Simulation summary

DFT-PBEsol gives tungsten in the core of the Σ = 19 (116)[11̄0] symmetric tilt CSL boundary in bcc molybdenum (areal solute density 1.63 atoms/nm²) (remark: the same calculation in r2SCAN missed its lab check; the solute's site lies off the boundary plane) a segregation energy from its most stable site in bulk Mo (negative if bound) (most stable site) of 0.00 eV.